Simulation summary

When Ga4PN2Sb (space group I-4) is calculated with DFT-r2SCAN, the theoretical bandgap energy is 0.71 eV.

We ran DFT-r2SCAN on In8BiSb (space group P-3m1) (1 + 1 superlattice) and found that its ΔE_f is 0.06 eV per atom.